Computed values

AM05 predicts that CaSn2 (space group R-3m) (remark: doubtful: it includes the strain energy of another functional's geometry) has an E_f of -0.47 eV per atom. HSE06+D3 predicts that oxammite (C2H10N2O5) (+2.4% biaxial strain in the (100) plane) has a longest H–neighbour distance in the first coordination sphere of 1.037 Å and a strain perpendicular to the (100) plane of -1.651 %. r²SCAN+rVV10 gives Lu2NiO4 (space group Fmmm) (remark: doubtful: it includes the strain energy of another functional's geometry) an E_f of -2.88 eV per atom. PBEsol predicts that FeNiB2 (space group Amm2) has a volume per atom of 7.8 Å³/atom. r²SCAN gives ordered K0.5Rb2.5CuBr2 (space group C2/m) an E_f of -1.16 eV per atom. HSE06 gives PbO2 (space group Pnma) (+1% uniaxial strain along [010]) (remark: doubtful) a theoretical band gap of 0.41 eV. In experiments on unstrained PbO2 (β, P42/mnm), the optical gap is 1.7 eV. vdW-DF-cx predicts that WAl2Mo2C5 (space group R3m) has an average DOS within approximately ±0.2 eV of the Fermi level of 0.382 states/eV per atom. BEEF-vdW predicts that CsKMoOF5 (space group Imm2) has a largest local magnetic moment (spin contribution) of 0.871 μB.